First-principles data

Compound & Symmetry & System & Theory & Remark & Result \\
\hline
Pt2Ni2Cu5Al & C2, no. 5 & Mn_Cu defect (next to 2 Al, 6 Cu, 2 Ni and 2 Pt), 1 of 15 replaced & GGA-PBEsol & - & electronic density of states near the Fermi level (within about 0.4 eV) 0.586 states/eV per atom; spin polarization P close to the Fermi level -6.00 %; total spin moment ms of the cell 4.071 Bohr magnetons; maximum site-projected spin moment 3.358 Bohr magnetons \\
Hf2Cr3Si & P6_3/mmc, no. 194 & - & MS0 & - & electronic density of states near the Fermi level (within about 0.4 eV) 0.844 states/eV per atom \\
Ba2Rh & P-3m1 & neutral H interstitial, 36-atom cell & r²SCAN+SOC & - & electronic density of states near the Fermi level (within about 0.4 eV) 0.590 states/eV per atom \\
Sr6NbO8 & Fm-3m, no. 225 & neutral v_O defect (6-fold site), 30 atoms per supercell & GGA-PBEsol & - & electronic density of states near the Fermi level (within about 0.4 eV) 0.365 states/eV per atom \\
YSc5C2 & C2/m, no. 12 & - & r²SCAN+SOC & - & electronic density of states near the Fermi level (within about 0.4 eV) 0.972 states/eV per atom; alloy formation enthalpy from the Immm parent compounds Y3C and Sc3C 21.52 meV atom⁻¹ \\
W2IrCo & P4/mmm, no. 123 & - & GGA-PBEsol & - & electronic density of states near the Fermi level (within about 0.4 eV) 0.596 states/eV per atom \\
Zr2V3Pt & P6_3/mmc, no. 194 & neutral Pt_Zr defect, 36 atoms per supercell & LDA & - & electronic density of states near the Fermi level (within about 0.4 eV) 1.076 states/eV per atom \\
Sc3CoIn3Ge2 & P31m, no. 157 & Pb_Ge defect, 1 of 6 replaced & r²SCAN & - & electronic density of states near the Fermi level (within about 0.4 eV) 0.432 states/eV per atom \\
V2Au & Fmmm, no. 69 & - & GGA-PBEsol & - & electronic density of states near the Fermi level (within about 0.4 eV) 0.869 states/eV per atom; isotropic shear modulus μ (Hill approximation) 61.83 GPa; Hill Young's modulus EH 168.4 GPa; Voigt-Reuss-Hill Poisson ratio ν_VRH 0.362; longitudinal wave velocity of the polycrystalline aggregate 4.973 km s⁻¹; transverse elastic wave velocity in the polycrystal 2.313 km s⁻¹ \\
HfZr3Ti4N4 & Pm, no. 6 & O_N defect (next to 5 Ti and 1 Zr), 1 of 8 replaced & GGA-PBEsol & - & electronic density of states near the Fermi level (within about 0.4 eV) 0.525 states/eV per atom \\
BaPdGa & P6_3/mmc, no. 194 & - & r²SCAN & - & electronic density of states near the Fermi level (within about 0.4 eV) 0.780 states/eV per atom \\
Ta5Si3N & P6_3/mcm, no. 193 & vanadium replacing Ta (17-fold site), x_V = 5% & HSE & - & electronic density of states near the Fermi level (within about 0.4 eV) 0.286 states/eV per atom \\
La2MnIr3 & R-3m, no. 166 & - & HSE & - & electronic density of states near the Fermi level (within about 0.4 eV) 0.486 states/eV per atom; spin polarization P close to the Fermi level 4.63 %; maximum site-projected spin moment 4.164 Bohr magnetons \\
NbAsSe5 & - & Mo substituting for Nb in a sheet, 1 in 4 & HSE12s & - & electronic density of states near the Fermi level (within about 0.4 eV) 0.257 states/eV per atom \\
Yb4Rh7As6 & Im-3m & neutral As vacancy, 34-atom cell & r²SCAN & 4f moments left out & electronic density of states near the Fermi level (within about 0.4 eV) 0.406 states/eV per atom; maximum site-projected spin moment 0.000 Bohr magnetons \\
Ni8PtSi3 & P1, no. 1 & two dopants in close proximity & r²SCAN+SOC & - & electronic density of states near the Fermi level (within about 0.4 eV) 0.683 states/eV per atom \\
ordered Hf0.5Ti1.5Al & P-3m1, no. 164 & Zr_Ti defect (14-fold site), x_Zr = 16.7% & SOGGA & - & electronic density of states near the Fermi level (within about 0.4 eV) 0.955 states/eV per atom \\
Pd3Ag2Al & C2/m & neutral Pd vacancy (13-fold site), 36-atom cell & r²SCAN & - & electronic density of states near the Fermi level (within about 0.4 eV) 0.262 states/eV per atom \\
BaCa2Mg2Sn2 & R-3m, no. 166 & Pb_Mg defect, 1 of 8 replaced & r²SCAN & - & electronic density of states near the Fermi level (within about 0.4 eV) 0.255 states/eV per atom \\
Hf2TaS5Te & P3m1, no. 156 & neutral Hf_i defect, 36 atoms per supercell & rVV10 & - & electronic density of states near the Fermi level (within about 0.4 eV) 0.332 states/eV per atom \\
Co3Cu5 & R-3m, no. 166 & - & AM05 & - & electronic density of states near the Fermi level (within about 0.4 eV) 0.859 states/eV per atom; spin polarization P close to the Fermi level -59.42 %; maximum site-projected spin moment 1.583 Bohr magnetons \\
Ba4Pt4In2SnPbGe8 & I4mm, no. 107 & - & HSE & - & electronic density of states near the Fermi level (within about 0.4 eV) 0.295 states/eV per atom; alloy formation enthalpy from the P4mm parent compounds Ba2Pt2InSnGe4 and Ba2Pt2InPbGe4 0.220 meV atom⁻¹ \\
La3Y2Sn3 & P63/mcm & neutral Sn vacancy, 32-atom cell & r²SCAN & - & electronic density of states near the Fermi level (within about 0.4 eV) 0.969 states/eV per atom \\
TiPt2S2Se4 & P-3m1, no. 164 & neutral Se_S defect, 36 atoms per supercell & r²SCAN & - & electronic density of states near the Fermi level (within about 0.4 eV) 0.288 states/eV per atom \\